First-principles data

Calculations on RaLaAuS3 (Cmcm) with HSE06 yield a theoretical minimum direct energy gap of 2.60 eV.
With HSE06, we obtain for monoclinic KHo(CO3)2 (C2/c) (remark: 4f levels left out) a theoretical minimum direct energy gap of 6.28 eV and a theoretical band-gap energy (incl. SOC) of 6.26 eV.
With r2SCAN, we obtain for monoclinic Tb(SeO3)F (P21/m) (remark: 4f levels left out) a theoretical minimum direct energy gap of 4.57 eV.
Calculations on monoclinic ZnBeGe2N4 (Pc) with HSE06 yield a theoretical minimum direct energy gap of 3.94 eV.